According to r2SCAN+rVV10, the reaction Si-O + HF → Si-F + H-O of one molecule with one Si-O bond in amorphous SiO_x (x = 1.5) in a supercell of composition Si₄₄O₆₆ (a 1.63 Å bond chosen as representative, in a 146° Si–O–Si bridge, with 3 O and 1 Si on the attacked Si and 2 Si on the leaving O) (remark: this method missed its lab check on reaction energies; the glass is a bond-switching model) has an E(product) − E(empty glass) − E(free molecule) of 0.10 eV.
At the HSE06 (relaxed in HSE06) level, the fluorine-on-oxygen substitutional defect in amorphous indium-gallium-zinc oxide (In:Ga:Zn molar ratio of 1:3:2) (O site with Ga–O = 1.82 Å and Zn–O = 1.99, 2.00, 2.02 Å before defect formation) (remark: a learned potential made the glass; not checked against measurements; one site in one model) shows a (1+/1-) thermodynamic transition level below the conduction band edge of -0.37 eV.
At the HSE06 hybrid DFT level, a substitutional calcium atom (Ca(Ge)) in germanium (remark: an unsure finite-size correction; spin-orbit coupling matters here, and is left out; may be too deep; a charge may not be stable; not converged with the cell's size; a less sure level; this method missed its lab check) shows a (0/1-) thermodynamic transition level above the valence band edge of 0.10 eV and a (0/1-) thermodynamic transition level below the conduction band edge of 0.66 eV.
According to PBE0-D3(BJ) on r2SCAN+rVV10 geometries, one He atom in borophosphosilicate glass with a 3:2:14 molar ratio of boron to phosphorus to silicon (model composition Si₂₈B₆P₄O₇₅) (remark: not checked against measurements; the glass is a bond-switching model) has a permeation energy barrier ΔE_perm (top of the easiest pathway through the glass, with the free gas as zero), median value for 5 cells of 0.18 eV and a median of E_TS − E_min for diffusion over 5 cells (TS: highest point of the easiest path through the glass, min: lowest-energy site) of 0.23 eV.
At the PBEsol (partly with r2SCAN force constants) + T-matrix level, a gadolinium atom occupying a carbon lattice site (Gd(C)) in zinc-blende carborundum (q = +3, Gd displaced from the lattice site after relaxation) (remark: not checked against measurements; the defect's scattering is probably a little low; a weak resonance can come from the cell's size; from a small supercell, whose images affect the defect strongly) shows a phonon-scattering resonance frequency f_res of 2.5 THz.
According to r2SCAN+rVV10//rev-vdW-DF2, Ru(chd)(CO)3 adsorbed on Ru(0001) precovered with 1.3 chd per nm² (1.59 nm² cell, chd: 1,3-cyclohexadiene) (remark: the same calculation in rev-vdW-DF2 missed its lab check on clean surfaces; the search may have missed a lower arrangement of the layer) has a ΔE_ads (negative for stable adsorption) of -4.35 eV and a change in adsorption energy relative to the clean surface (positive = weaker binding) of 0.04 eV.
At the RPBE//r2SCAN+rVV10 level, the reaction Cl* + H* → HCl(g) (recombinative desorption) at the two atoms of one dimer (Si-Cl and Si-H) on otherwise H-terminated Si₀.₂₅Ge₀.₇₅(001)-(2×1), coherently strained to Si (−3.0% strain) (A = 2.36 nm² per surface cell) (remark: not checked against measurements; one random arrangement of the alloy) shows a ΔE to the non-interacting products (reaction energy) of 2.38 eV.
According to DFT (PBEsol), vacancy-compensated La-doped Pca2₁ ZrO₂, La on 6.25% of cation sites and vacancies on 1.56% of O sites ((001) film with ε_xx = ε_yy = -1% in the film plane, one quasirandom Zr₃₀La₂O₆₃ supercell, monodomain, index 1 for the long axis, index 3 for the polarization direction relative to fluorite) (remark: not checked against measurements) has a piezoelectric stress constant e33 of -1.32 C m⁻², a piezoelectric stress constant e31 of -1.05 C m⁻², a piezoelectric stress constant e32 of -1.78 C m⁻², a piezoelectric stress constant e15 of -0.16 C m⁻² and a piezoelectric stress constant e24 of 0.80 C m⁻².
According to DFT (PBEsol), HfO₂ in the polar orthorhombic Pca2_1 structure with Gd replacing 3.12% and Sc replacing 3.12% of the cations, charge-balanced by vacancies on 1.56% of the O sites (fully relaxed, single Hf₃₀GdScO₆₃ SQS) (remark: not checked against measurements) has an a-axis lattice parameter of 5.233 Å, a b of 5.030 Å and a unit-cell parameter c of 5.066 Å.
According to DFT (PBEsol), perovskite SrTiO₃ with 1 Y and 1 Nb both substituting for Ti per 4 formula units (most stable of the configurations tested, unstressed, P1 space group) (remark: not checked against measurements) has a lowest zone-center optical phonon frequency of the 20-atom cell without LO-TO splitting of 56 cm^-1 and a highest long-wavelength optical phonon frequency (20-atom cell, no longitudinal-transverse splitting) of 803 cm^-1.
At the HSE06 + a hydrogenic model with r2SCAN's band mass level, a tellurium atom occupying an antimony lattice site (Te(Sb)) in gallium(III) antimonide (remark: an unsure finite-size correction; spin-orbit coupling matters here, and is left out; this method missed its lab check) shows a (1+/0) thermodynamic transition level above the valence band edge of 0.88 eV and a (1+/0) thermodynamic transition level below the conduction band edge of 0.00 eV.
At the DFT-LDA level, Ti,C-codoped wurtzite Al₀.₆₇Sc₀.₃₃N with 4.17% of the cation sites occupied by Ti and 4.17% of the anion sites by C (fully relaxed, single Al₃₀Sc₁₆Ti₂C₂N₄₆ SQS) shows a κ_⊥ (static, perpendicular to c, fixed strain) of 10.37 and a static dielectric constant along c at fixed strain of 15.13.